First-principles data

With transition-state theory on HSE06-D3(BJ)//r2SCAN+rVV10, we obtain for the reaction O-H* + Mo(NMe2)4 → O-Mo(NMe2)3* + HNMe2 (Mo(NMe2)4 = tetrakis(dimethylamido)molybdenum) at a full inhibitor layer of bis(dimethylamino)dimethylsilane (bound by SiMe2(NMe2)2 + H* → SiC4H12N* + C2H7N; 1.8 per nm²) on non-crystalline Al$_{2}$O$_{3}$ with 7.2 surface OH groups per square nanometer (1.11 nm² cell, gas at 10 Pa) (remark: not checked against measurements; from a constrained structure, not a true saddle; its electronic state is in doubt; one patch of a glass that a learned potential made; the slab has a lower form; with estimated vibrations) a log10(k_−1/s⁻¹) for the reverse step at 250 °C of 12.3. Calculations on the reaction SiMe2Cl2 → SiC2H6* + Cl* + Cl* (in which further bonds part too; SiMe2Cl2 = dichlorodimethylsilane) on bare W(110) slab (1.13 nm² cell, gas at 10 Pa) with transition-state theory on r2SCAN+rVV10 (remark: this method missed its lab check on sticking probabilities; other bonds change too) yield a log10(k_−1/s⁻¹) for the reverse step at 250 °C of -17.4. Calculations on the reaction [C4H3S]* + Ru(tmm)(CO)3 → [C4H3S]Ru(tmm)(CO)2* + CO (Ru(tmm)(CO)3 = tricarbonyl(trimethylenemethane)ruthenium) at a full inhibitor layer of thiophene (bound by thiophene → C4H3S* + ½ H2; 3.9 per nm²), less one molecule per cell, on clean TiN (100) facet (1.78 nm² cell, gas at 10 Pa) with transition-state theory on r2SCAN+rVV10 (remark: not checked against measurements; an unconfirmed saddle; other bonds change too; with estimated vibrations) yield a log10(k_−1/s⁻¹) for the reverse step at 250 °C of 4.5. Calculations on the reaction Hf(MeCp)2Me(OMe) → Hf(MeCp)2(OMe)* + Me* (Hf(MeCp)2Me(OMe) = methoxo(methyl)bis(methylcyclopentadienyl)hafnium) at a full inhibitor layer of 3-hexyne (bound by hexyne → C6H9* + ½ H2; 2.7 per nm²) on bare Cu(111) (1.48 nm² cell, gas at 10 Pa) with transition-state theory on optB88-vdW//r2SCAN+rVV10 (remark: not checked against measurements; a product has no bond to the surface, and might desorb; an unconfirmed saddle; the inhibitors move aside, over an unknown barrier; with estimated vibrations) yield a log10(k_−1/s⁻¹) for the reverse step at 250 °C of 2.0. Calculations on the reaction Hf(NMe2)4 → C8H23HfN4* + H* (by C-H scission; Hf(NMe2)4 = tetrakis(dimethylamido)hafnium) at a full inhibitor layer of methanesulfonic acid (bound by MeSO3H → CH3SO3* + ½ H2; 5.7 per nm²) on bare Ru(0001) slab (1.57 nm² cell, gas at 10 Pa) with transition-state theory on rev-vdW-DF2//r2SCAN+rVV10 (remark: not checked against measurements; a product has no bond to the surface, and might desorb; an inhibitor lifts off the surface, over an unknown barrier; includes a rearrangement of the surface; the inhibitors move aside, over an unknown barrier; with estimated vibrations) yield a log10(k_−1/s⁻¹) for the reverse step at 250 °C of -4.4. Calculations on the reaction MoCl4* + H2 → MoHCl3* + HCl on amorphous Si3N4 with 4.3 NH2 and 4.3 NH per nm², carrying the product of N-H* + MoCl5 → N-MoCl4* + HCl (1.16 nm² cell, gas at 10 Pa) with transition-state theory on rev-vdW-DF2//r2SCAN+rVV10 (remark: not checked against measurements; its edge-sharing tetrahedra may be unusually reactive; one patch of a glass that a learned potential made; the adsorbed by-product has given its proton to another atom; the precursor's own reaction is doubtful; the slab has a lower form) yield a log10(k_−1/s⁻¹) for the reverse step at 250 °C of 10.6. Calculations on the reaction C6H6N* + H2 → aniline + H* at a full inhibitor layer of aniline (bound by aniline → C6H6N* + ½ H2; 2.0 per nm²) on bare Co(0001) slab (1.47 nm² cell, gas at 10 Pa) with transition-state theory on optB88-vdW//r2SCAN+rVV10 (remark: r2SCAN+rVV10 missed its lab check on layers' densities and losses) yield a log10(k_−1/s⁻¹) for the reverse step at 250 °C of 3.7, an E$_{a}$,des of the gaseous product at 250 °C (Arrhenius) of 1.17 eV, a log10 k$_{des}$ (k$_{des}$ in s⁻¹) for the gaseous product at 250 °C of 7.3 and a log10 of the probability of reaction per gas-surface collision at 250 °C of -6.7. With transition-state theory on optB88-vdW//r2SCAN+rVV10, we obtain for the reaction O-H* + InCp → O-In* + CpH (InCp = (cyclopentadienyl)indium) on amorphous SiO2 with 4.1 OH per nm² (1.45 nm² cell, gas at 10 Pa) (remark: r2SCAN+rVV10 missed its lab check on sticking probabilities; one patch of a glass that a learned potential made; the slab has a lower form) a log10(k_−1/s⁻¹) for the reverse step at 250 °C of 7.2 and a log10 of the probability of reaction per gas-surface collision at 250 °C of -1.0.